Formula & Symmetry & Case & Functional & Remark & Result & experimental value \\
\hline
CdSiCl6 & - & nanosheet & PBE & - & average in-plane Young's modulus Y2D 16.36 N/m & - \\
LiPO2 & P4mm & - & PBE & - & theoretical min. direct gap 1.534 eV & - \\
cubic ordered Sn0.5Si0.5O2 & F-43m, No. 216 & with the lattice vectors of TiSiO4 & PBE & - & bulk modulus B0 137 GPa & - \\
hexagonal CaMg9Co2 & P6/mmm, No. 191 & uniaxial strain ∥ [1-100]: +0.8% & PBE & - & DOS within ~0.4 eV of EF 0.769 states/eV per atom; E_strain 0.357 meV/atom; uniaxial stress (tension positive) 0.231 GPa & - \\
tetragonal W6PdZn & P4/mmm, No. 123 & - & PET-OMAD-S (machine-learned potential) & - & frequency of the lowest Γ-point optical mode (negative values denote imaginary frequencies) 111.6 cm^-1 & - \\
Zn2SeTe & P3m1 & - & LDA & doubtful: the gap is so narrow that the bands may be inverted & hole conductivity effective mass (directional harmonic mean) 0.142 mₑ & - \\
rhombohedral ordered Ga0.6Al0.4P & R3m, No. 160 & - & PBE & - & density 3.329 g/cm3; mean distance to the closest neighbouring atom 2.382 angstrom; lattice parameter a 3.893 angstrom; c 47.66 angstrom; ⟨d⟩ from the P site to its 4 NNs 2.384 angstrom & - \\
cubic SrSnO3 & Pm-3m & - & HSE06@PBE & - & theoretical band gap 3.61 eV & SrSnO3 (Pnma): band gap 3.93 eV \\
Pt3Zn5 & Pmm2 & -0.75% biaxial strain in the (001) plane & MACE-MPA-0 (machine-learned potential) & - & atomic volume 14.6 A^3/atom & - \\
cubic Ni2AlGe & Fm-3m, No. 225 & - & AM05 & - & theoretical band gap 0.00 eV & - \\
SrHg2As2 & I4/mmm & - & PBEsol & - & atomic volume 24.4 A^3/atom & - \\
orthorhombic SnO (stannous oxide) & Pmn2_1, No. 31 & - & r2SCAN & - & theoretical band gap 1.77 eV & SnO (P4/nmm): band gap 0.7 eV (indirect, optical absorption) \\
W2SSe3 & P2/m & +2% biaxial strain in the (001) plane, other dimensions held & PBE & - & theoretical band gap 0.79 eV & - \\
tetragonal Li6ZnO4 & P4_2/nmc, No. 137 & - & rigid-ion Morse (force field) & - & atomic volume 9.1 A^3/atom & - \\
ZrW2MoN4 & P3m1 & - & PBEsol & - & DOS within ~0.2 eV of EF 0.359 states/eV per atom & - \\
tetragonal Bi2TiAlO6 & P4/mmm, No. 123 & external pressure of 6 GPa & PBE & - & density of states at the Fermi energy 0.301 states/eV per atom & - \\
monoclinic LiScAs2O7 & C2, No. 5 & - & PBE & - & theoretical min. direct gap 3.669 eV & - \\
trigonal CaMg2Bi2 & P-3m1, No. 164 & - & PBE+D3 & - & theoretical band gap 0.55 eV & - \\
CuIn & P4/mmm & started as P4/mmm & PBE & - & atomic volume 17.8 A^3/atom & - \\
B2NP & P3m1 & +2% uniaxial strain along [0001] & PBEsol & - & theoretical band gap 0.00 eV & - \\
MgZnO2 & C2 & +0.75% uniaxial strain along [010] & PBEsol & - & largest Mg–ligand distance in the first coordination shell 1.977 angstrom; mean transverse normal strain -0.318 % & - \\
GeTe (germanium monotelluride) & - & nanosheet & WC & - & ionisation energy 4.19 eV & - \\
RuIr3GeSi3 & R3 & - & MACE-MPA-0 (machine-learned potential) & without LO-TO splitting & highest optical phonon frequency at Γ 338 cm^-1 & - \\
rhombohedral ordered Cd0.5Hg0.5S0.5Se0.5 & R3m, No. 160 & (0001)-plane biaxial strain: -3%, cell clamped out of plane & PBEsol & without LO-TO splitting & highest optical phonon frequency at Γ 283 cm^-1 & - \\
monoclinic LaScNb2O8 & C2, No. 5 & - & PBEsol & - & theoretical band gap 3.21 eV & - \\
rhombohedral ordered SnS0.5Se0.5 & R-3m, No. 166 & - & PBE & - & ΔHf -0.42 eV/atom & - \\
rhombohedral ordered AlP0.5Sb0.5 & R3m, No. 160 & under biaxial strain of -1% in the (0001) plane & HSE06 & - & theoretical min. direct gap 1.126 eV & - \\
monoclinic ZrSi3O8 & C2/m, No. 12 & - & GLLB-SC & - & theoretical min. direct gap 6.050 eV & - \\
monoclinic ordered Ge0.625Si0.375 & Pm, No. 6 & - & HSE06 & doubtful: the step to a band edge, which was taken from another method's bands, may not hold here & theoretical band gap 0.79 eV & - \\
orthorhombic TiVO4 & Pnc2, No. 30 & - & PBEsol & - & DOS within ~0.4 eV of EF 0.423 states/eV per atom; spin polarization near the Fermi level 90.80 %; maximum local spin moment 0.937 μB & - \\
LiAsO2 & R-3m & - & PBE & - & density 4.352 g/cm3; mean distance to the closest neighbouring atom 2.209 angstrom; lattice parameter a 3.148 angstrom; c 15.19 angstrom; ⟨d⟩ from the As site to its 6 NNs 2.202 angstrom & - \\
AlB2Sb2P & P3m1 & - & revTPSS & - & DOS within ~0.4 eV of EF 0.221 states/eV per atom & - \\